| Crystal | Symmetry | Case | Functional | Remark | Result |
|---|---|---|---|---|---|
| diamond (C) | - | Be_C, charge +1, spin 3/2, about Td symmetry, nucleus: Be with 4 C at 1.69 to 1.70 Å, part of the defect and with the most spin | DFT-HSE06 | - | ⁹Be hyperfine tensor principal value of least absolute size 3.04 MHz; principal ⁹Be hyperfine coupling of middle magnitude 3.04 MHz; largest in absolute value of the three ⁹Be principal hyperfine couplings 3.04 MHz |
| gaseous RuO2Br | - | name: bromodioxoruthenium | G0W0@ωB97X-D3(BJ)//ωB97X-D3(BJ) | not checked against measurements | electron binding energy of occupied level 7, numbered downward from the highest with degenerate levels taken together 13.5 eV; electron binding energy of occupied level 8, numbered downward from the highest with degenerate levels taken together 14.5 eV; electron binding energy of occupied level 9, numbered downward from the highest with degenerate levels taken together 15.4 eV; electron binding energy of occupied level 10, numbered downward from the highest with degenerate levels taken together 15.8 eV; electron binding energy of occupied level 11, numbered downward from the highest with degenerate levels taken together 16.3 eV; electron binding energy of occupied level 12, numbered downward from the highest with degenerate levels taken together 16.6 eV |
| Zn2SnO4 (P4122) with W on 6.25% of the Sn sites (7.7×10²⁰ cm⁻³) | - | periodic array of neutral dopants, at the undoped r2SCAN lattice, no spin-orbit coupling | LAK on r2SCAN geometries | not checked against measurements; dopant states pin the Fermi level, so the carrier count is an estimate | electron Fermi energy referenced to the conduction band edge 0.804 eV |
| reaction Ti(N(CH3)2)2Cl2* → Ti(N(CH3)2)2Cl* + Cl* on Si-terminated C54-TiSi2(111) precovered with 7.3 CH3 per nm² | - | surface cell area 1.36 nm² | RPBE//rev-vdW-DF2 | the layer has a lower arrangement that the search missed; the surface itself rearranges; counts from the reactant's rearranged layer; the top may be too high, as its layer is in a higher form than the reactant's; may include a further rebuilding of the surface; it binds differently on the clean surface | coverage-induced shift of the transition-state energy from its clean-surface value, both relative to the gas phase 1.81 eV |
| HfF4(100) | - | ligand transfer F* + CCl4 → Cl* + CFCl3, which hands Cl to a top Hf atom (originally bonded to 6 F), 1.52 nm² cell | transition-state theory on ωB97M-V//r2SCAN+rVV10 | r2SCAN+rVV10 missed its lab check on barriers; this method's largest rise lies between other states | log10 of the rate in s⁻¹ at which a free site reacts over the barrier with the gas at 1 Torr, 150 °C 1.2; log10 of the rate in s⁻¹ at which a free site reacts over the barrier with the gas at 1 Torr, 250 °C 1.2; log10 of the rate in s⁻¹ at which a free site reacts over the barrier with the gas at 1 Torr, 350 °C 1.3; log10(k/s⁻¹) from the adsorbed state at 150 °C 8.0; log10(k/s⁻¹) from the adsorbed state at 250 °C 8.9; log10(k/s⁻¹) from the adsorbed state at 350 °C 9.5 |
| amorphous In2O3 | - | In atom (bonded to 5 O; 3.18 Å from the defect) at interstitial H (charge +1; as a hydroxyl; nearest metals In at 2.6 Å, In at 2.7 Å, In at 2.8 Å, In at 2.9 Å and In at 2.9 Å) | DFT-r2SCAN | not checked against measurements; a learned potential made the glass; without the cell's charged background, about 0.2 eV higher per unit of positive charge; with the core hole its sign may differ | initial-state In 1s binding energy relative to the average for indium in the defect-free film 0.28 eV; defect-induced initial-state shift in the In 1s binding energy of the same atom 0.09 eV |
| clean InAs(001)-(2×4)β2 | - | reaction Zn(C2H5)2(g) → ZnC2H5* + C2H5* (dissociative adsorption; ZnC2H5 goes to the As atom and C2H5 to the In atom) at a threefold atom at the trench's edge and the dimer atom that it bears (bare In and bare As), 2.96 nm² surface cell | r2SCAN+rVV10 | not checked against measurements | adsorption energy before reaction, E(adsorbed) − E(separated) -1.09 eV; energy of the product relative to the separated reactants -1.21 eV |
| 4H-SiC | - | P_C-V_C associate, hk configuration on the C sublattice, M = 1 μB (q = +2) and 0 μB (q = +1), metastable geometry in the +2 charge state | DD-r2SCAN + one-dimensional multiphonon theory with HSE06 coupling | from an extrapolated curve; other routes probably dominate; such values missed their lab check badly, and real capture can be far faster | direct multiphonon electron capture cross-section at 300 K, charge state +2 1.6e-23 cm² |
| the reaction Si2H6* + F* → SiH3SiH2* + HF* on Mo(321) precovered with 10.8 F per nm² | - | 1.11 nm² cell | RPBE//rev-vdW-DF2 | an adsorbate has partly split; an adsorbed state may be short-lived; it may split as it lands; the barrier may be far too high, as the path may not begin at the reactant's lowest pose | E_act vs. separately adsorbed reactants 1.64 eV |
| ferroelectric LiTaO3 | R3c | Pd on Li's site | DFT-HSE06 | a charge may not be stable | 300 K emission peak width (FWHM) for capture of a CBM electron by the +2 charge state 0.80 eV |
| reaction Ru(Me-amd)2(CO)2* → Ru(CH3NC(CH3)NCH2)(Me-amd)(CO)2* + H* on Al-terminated RuAl(100) precovered with 4.3 C2H5 per nm² | - | 1.61 nm² cell, Me-amd: N,N'-dimethylacetamidinate | optB88-vdW//rev-vdW-DF2 | the same calculation in rev-vdW-DF2 missed its lab check on clean surfaces' barriers; it binds differently on the clean surface | coverage-induced shift of the transition-state energy from its clean-surface value, both relative to the gas phase 1.05 eV |
| Ge(100)-(2×1) with one SH and one H on each dimer, all SH on the same side of the dimer row | - | etch step (*Ge)2(*GeH)Ge(SH) + HF(g) + H2O(g) → (*Ge)2GeF(SH) + *GeH2 + H2O(g) (HF breaking the Ge-Ge dimer bond, with H2O as the proton's relay), at the site Ge, initially S at 2.26 Å and Ge at 2.45, 2.46, 2.50 Å, surface cell of 1.28 nm² | ωB97M-V//r2SCAN+rVV10 | r2SCAN+rVV10 missed its lab check on barriers | intrinsic barrier from the adsorbed state 1.75 eV; TS energy relative to separated reactants 0.69 eV; reverse activation energy from the adsorbed products 1.52 eV |
| the product complex of the gas-phase protolysis Ti(N(CH3)2)2Cl2 + HI → Ti(N(CH3)2)Cl2I + HN(CH3)2 | - | singlet | r2SCAN-D4//ωB97X-D3(BJ) | not checked against measurements | H(298 K) − ΣH(free reactants, 298 K) -107.2 kJ/mol |
| (0001) surface of β-Si₃N₄ bearing 6.0 Si-H and 6.0 NH per nm² | - | recoil ejection of NH from the surface, entire NH fragment knocked perpendicularly away from the surface, initially held by 2 N–Si bonds with its N atom 1.22 Å lower than the highest atom, lateral cell area 1.50 nm², 0 K | r2SCAN molecular dynamics | not checked against measurements | estimated outward kinetic energy of the ejected NH after a recoil of 11.21 eV 0.28 eV |
| non-crystalline Ga-Zn oxide of metal composition Ga:Zn = 1:2 | - | O atom (bonded to 1 Ga and 3 Zn at 1.85 to 2.31 Å), defect-free, melt-quenched sample 3 | DFT-r2SCAN | such values missed their lab check; a learned potential made the glass | ¹⁷O C_Q -3.62 MHz; electric field gradient asymmetry parameter 0.58 |
| clean Ag(111) | - | ordered monolayer of the amine C4H11N (R-NH2 → RNH2*, R = butyl) | optB88-vdW on rev-vdW-DF2 geometries | not checked against measurements; a small difference, which magnifies errors; at one density or more, not every molecule is bonded to the surface | reaction energy per additional molecule as coverage goes from 3.97 to 4.63 nm⁻² (negative if favourable) -0.2 eV; reaction energy per additional molecule as coverage goes from 4.63 to 5.56 nm⁻² (negative if favourable) -1.6 eV |
| a rearranged form of bare β-Ga2O3(010), after adsorbing 10.2 HCl per nm² | - | 1.37 nm² cell | rev-vdW-DF2//r2SCAN+rVV10 | a rebuilt layer, which a real surface needn't reach | change in vacuum level on surface modification, aligned to the potential in the slab interior 0.22 eV |
| reaction TiCpCl3* → Ti(cyclo[CCHCHCHCH])Cl3* + H* on Al-terminated γ-TiAl(110) precovered with 7.3 Cl per nm² | - | surface cell area 1.37 nm² | optB88-vdW//rev-vdW-DF2 | the same calculation in rev-vdW-DF2 missed its lab check on clean surfaces' barriers; the surface itself rearranges; counts from the reactant's rearranged layer; the top may be too high, as its layer is in a higher form than the reactant's; the search may have missed a lower arrangement of the layer; may include a further rebuilding of the surface; the layer is metastable | coverage-induced shift of the transition-state energy from its clean-surface value, both relative to the gas phase 0.02 eV |
| α-cristobalite SiO2(101) with 4.9 single silanols per nm² | - | N atom (in NH; bonded to H, and to O of the surface; accepting an H bond from O) of reacted atomic N (turned into NH (with H from the slab, on O)), coverage 0.61 per nm² | r2SCAN on r2SCAN+rVV10 geometries | other products may be lower; less sure, as electrons probably drifted into a level that the hole pulls down | N Bader charge (core-hole state, incl. hole charge) -0.42 e; N atomic spin moment (core-hole state) 0.26 μB; adsorbate's uptake of Bader electrons in response to core ionisation (overstates the charge transfer) 0.88 |
| alpha-Al₂O₃ | R3̄c | Mo_Al, M_tot = 3 μ_B at q = 0, M_tot = 2 μ_B at q = -1 | HISS + one-dimensional multiphonon theory with HSE06 coupling | a lower electronic state was found; from an extrapolated curve; such values missed their lab check badly, and real capture can be far faster | direct multiphonon electron capture cross-section at 300 K, charge state 0 4e-18 cm² |
| TiC | Fm3̄m | Clᵢ, kick-out configuration with Cl on the C site, in equilibrium with 1 bar Cl₂, provided no compound precipitates | DFT-r2SCAN | not checked against measurements; the lowest interstitial has a host atom off its site, which may take a high barrier to reach | log10 of the chlorine solubility (atoms per host atom) at 100 °C -54.1; log10 of the chlorine solubility (atoms per host atom) at 400 °C -31.6; log10 of the chlorine solubility (atoms per host atom) at 800 °C -21.1 |
| gaseous Ga(NEtMe)2 | - | name: bis(ethylmethylamido)gallium | binary-encounter-Bethe (BEB) theory on G0W0 levels//ωB97X-D3(BJ) | this method missed its lab check | peak electron-impact total ionization cross section (TICS) 26.8 Å² |
| MgF₂(110) | - | reaction Mg* + N2H4(g) → Mg(N2H4)* at a top Mg atom (originally bonded to 5 F), 1.58 nm² surface cell | ωB97M-V//r2SCAN+rVV10 | not checked against measurements | reaction energy for uptake of the ligand -2.09 eV |
| amorphous phase of MgSiO₃ | - | reaction Si-O + HBr → Si-Br + H-O of one molecule with one Si-O bond, one site chosen for a low-lying TS, bond length 1.64 Å, attacked Si neighbors: 4 O, leaving O neighbors: 1 Si + 2 Mg, angles to the bond: 116°, 134° | r2SCAN+rVV10 | this method missed its lab check on reaction energies; a learned potential made the glass; other bonds change too; the search is unsure in glasses with a metal | energy of reaction from the separated gas molecule and glass, negative when energetically favored 0.85 eV |
| cubic CaF₂ | - | O_F-Y_Ca associate, defect charge +1, Cs point symmetry | HSE06 at r2SCAN's lattice | - | O-Y bond distance at the defect site 2.293 angstrom |
| single Sc_Si defect 4.1 Å beneath the Si-terminated NbSi₂(101̄2) surface | - | - | RPBE on rescaled rev-vdW-DF2 geometries | the same calculation in rev-vdW-DF2 missed its lab check on pure metals | energy to replace one silicon atom with scandium using the elemental solids as reservoirs 1.36 eV |
| amorphous In-Zn oxide (In:Zn = 1:3) | - | In atom (neighbours O at 2.08, 2.13, 2.18 and 2.29 Å; H at 1.81 Å; nearest metal In at 3.09 Å; 1.81 Å from the defect) at an O vacancy holding one H (charge +1; as H on metal; the missing O was bonded to 3 In and 1 Zn; nearest metals In at 2.0 Å, In at 2.3 Å, Zn at 2.6 Å, In at 2.7 Å and In at 3.6 Å) | r2SCAN ΔSCF | not checked against measurements; a learned potential made the glass; without the cell's charged background, about 0.2 eV higher per unit of positive charge | ΔBE(In 3d) relative to the In mean in the defect-free film 0.18 eV |
| monoclinic ZrO₂ | P2₁/c | Sc_Zr-V_O associate, charge 0, spin 1/2, on the O site with 3 Zr at a mean 2.09 Å, about C1 symmetry, nucleus: Zr with 7 O at 2.06 to 2.27 Å, 3.4 Å from the atom with the most spin | r2SCAN on HSE06 geometries | not checked against measurements | C_Q(⁹¹Zr) -26.7 MHz |
| rutile TiO₂ | - | Ru_Ti, charge 0, spin 1, about D2h symmetry, nucleus: O with 2 Ti at 1.91 to 1.97 Å and 1 Ru at 2.00 Å, 2.0 Å from the atom with the most spin, mean of 4 alike | r2SCAN on HSE06 geometries | in a test radical the isotropic part was over 25% off the all-electron value | isotropic hyperfine interaction with the oxygen-17 nucleus -3.70 MHz; A_dip(¹⁷O) (A∥ = A_iso + 2A_dip) -4.85 MHz |
| bare wurtzite ZnO(10-10) | - | ordered monolayer of the carboxylic acid C13H23F3O2 (R-COOH → RCOO* + H*, R = 12,12,12-trifluorododecyl, H* on a surface anion), 3.98 molecules per nm², 2 per cell | BEEF-vdW on rev-vdW-DF2 geometries | this kind of calculation missed its lab check; such changes were mostly too negative | work function shift ΔΦ on coating (vacuum-level step, excluding band bending) 0.76 eV |
| wurtzite AlN | P6₃mc | Mn_Al, charge +1, spin 3/2, about Cs symmetry, nucleus: Al with 4 N at 1.87 to 1.93 Å, 3.15 Å from the atom with the most spin, mean of 2 alike | DFT-HSE06 | the isotropic part lacks core polarization | smallest-magnitude principal value of the ²⁷Al hyperfine tensor 7.89 MHz; aluminum-27 A-tensor principal value ranked second by magnitude 8.13 MHz; ²⁷Al principal hyperfine constant A_ii (largest in magnitude) 10.8 MHz |
| splitting of Ir(PF₃)* into Ir* and PF₃* on Si-terminated IrSi(011), indexed with b < a < c, precovered by 16.5 Si per square nanometre | - | surface cell area 1.57 nm² | RPBE//rev-vdW-DF2 | this method puts whole depositions too far uphill; the surface itself rearranges; the layer rearranges into a higher form than its reference, and a lower one may exist | energy change of the surface reaction, each species adsorbed on its own 1.01 eV |